[PBEsol] AlSc4Mg3 [P4/mmm, no. 123], neutral antisite scandium on the aluminum sublattice, 32-atom simulation cell: D(E) averaged from about 0.4 eV below to about 0.4 eV above EF = 1.102 states/eV per atom
[HSE06] CdAg2SiS4 (100) [I-42m, no. 121], 11.0 Å thin film: E_surf = 0.63 J m⁻²
[r²SCAN+rVV10] WTa3S7Se [Cm, no. 8], neutral tantalum vacancy (site 3 of 3), 36-atom simulation cell: D(E) averaged from about 0.4 eV below to about 0.4 eV above EF = 0.487 states/eV per atom
[HSE06@PBE] zinc-blende AlAs (110), 8.0 Å thin film: calculated band gap Eg = 1.86 eV [experimental value: bulk AlAs (F-43m): band gap 2.16 eV (approximate)]
[r2SCAN] AlInBSb3 (010) [Cm, no. 8], 6.2 Å thin film: ionization energy = 4.92 eV
[SevenNet-l3i5 (machine-learned potential)] Ca5Ag2Cd [Fmmm], Hg substituting for Ag, 1 in 8: substitution energy E_sub = -0.35 eV
[LAK] NiIrSi [P4/nmm, no. 129], neutral iridium vacancy, 24-atom simulation cell: D(E) averaged from about 0.4 eV below to about 0.4 eV above EF = 0.682 states/eV per atom
[HSE06] Ag4Cu5 [P-1], (001) surface, 11.6 Å film: calculated band gap Eg = 0.00 eV
[r²SCAN+D3(BJ)] ordered W0.75Mo0.25S0.75Se1.25 [P3m1, no. 156], neutral selenium vacancy (site 5 of 5), supercell size: 36 atoms, reference: pure elements: defect formation enthalpy ΔHf = 2.98 eV
[HSE06] AlInSc4N6 [Pmm2, no. 25], neutral nitrogen vacancy (site 4 of 6), supercell size: 48 atoms, reference: pure elements (remark: doubtful: it includes the strain energy of another functional's geometry): defect formation enthalpy ΔHf = 2.84 eV
[r²SCAN+SOC] IrNbSr [P4/nmm, no. 129], substitutional tungsten impurity at the niobium site, 1 in every 8 substituted: substitution energy E_sub = 0.92 eV
[r²SCAN+rVV10] Pd4Pt3Hf [C2/m, no. 12], substitutional manganese impurity at the hafnium site, 1 in every 4 substituted (remark: doubtful: it includes the strain energy of another functional's geometry): substitution energy E_sub = 2.54 eV
[PBEsol] YCo4Sn6 [I-42m], (100) surface, 9.9 Å film: net magnetic moment μ = 0.12 μ_B/atom
[LDA] Pb3SnSe4 [C2/m, no. 12]: calculated band gap Eg = 0.00 eV
[PBEsol] La3NPSb [P21/m]: heat of formation = -1.34 eV/atom
[r2SCAN] MoW4Nb (110) [Amm2, no. 38], 7.8 Å thin film: E_surf = 3.57 J m⁻²
[LDA] AlIr2TaSr [I-4m2, no. 119], neutral iridium vacancy, 25-atom simulation cell: D(E) averaged from about 0.4 eV below to about 0.4 eV above EF = 0.728 states/eV per atom
[r²SCAN+D3(BJ)-ATM] InGa5As6 [P-4m2], Si substituting for Ga (site 3 of 3), 1 in 20 (remark: doubtful: it includes the strain energy of another functional's geometry): substitution energy E_sub = 1.59 eV
[r²SCAN+rVV10] LaAg4Zn [F-43m]: D(E) averaged from about 0.4 eV below to about 0.4 eV above EF = 0.443 states/eV per atom
[r²SCAN+rVV10] ordered In0.375Ga0.625N [Cm, no. 8], neutral gallium vacancy (site 3 of 3), 32-atom simulation cell: net μ_spin per cell = 3 μ_B, maximum local spin moment = 0.648 μ_B
[r2SCAN] Mo6Ti2CN3 [C2, no. 5], substitutional oxygen impurity at the nitrogen site (next to 6 Mo), 1 in every 9 substituted: substitution energy E_sub = -0.95 eV
[HSE06] Au3Lu (100) [Pmmn, no. 59], 9.8 Å thin film (remark: doubtful): D(E) averaged from about 0.2 eV below to about 0.2 eV above EF = 0.317 states/eV per atom
[PBEsol+DMFT] SnIrMn2Sc3Ge2 [Amm2, no. 38]: largest lasting magnetic moment of any d shell in the paramagnetic regime = 3.280 μ_B, largest instantaneous d-shell magnetic moment = 3.481 μ_B
[rVV10] Rh7V [Fm-3m, no. 225], neutral rhodium vacancy (next to 10 Rh and 2 V), 32-atom simulation cell: D(E) averaged from about 0.4 eV below to about 0.4 eV above EF = 1.163 states/eV per atom
[r²SCAN+D3(BJ)-ATM+SOC] ordered Hf0.125Zr0.375Ti0.5N [R3m, no. 160]: D(E) averaged from about 0.4 eV below to about 0.4 eV above EF = 0.375 states/eV per atom
[r2SCAN] zinc-blende GaP [F-43m, no. 216]: lattice parameter a = 5.452 angstrom [experimental value: a = 5.44 Å (zincblende, 298 K)]
[r2SCAN] Al6AuLa2Ge4 (10-11) [R-3m, no. 166], 7.3 Å thin film: calculated band gap Eg = 0.00 eV
[rigid-ion Morse (force field)] SnZr3O8 [I-42m, no. 121]: mean atomic volume = 11.1 A^3/atom
[HSE06] IrRhZnSn, (110) film, about 9 Å thick: D(E) averaged from about 0.2 eV below to about 0.2 eV above EF = 0.404 states/eV per atom
[r2SCAN] Y4MgTe5 [I4/m, no. 87], neutral yttrium vacancy, supercell size: 30 atoms, reference: pure elements: defect formation enthalpy ΔHf = 0.24 eV
[r2SCAN] TaVSi2As2 [P4mm], Cr substituting for V, 1 in 4: D(E) averaged from about 0.4 eV below to about 0.4 eV above EF = 0.273 states/eV per atom, spin polarisation near the Fermi level = 10.83 %, net μ_spin per cell = 1.375 μ_B, maximum local spin moment = 1.672 μ_B
[PBEsol] CuAu14Ge [Amm2, no. 38], neutral gold vacancy (site 1 of 7), 32-atom simulation cell: D(E) averaged from about 0.4 eV below to about 0.4 eV above EF = 0.336 states/eV per atom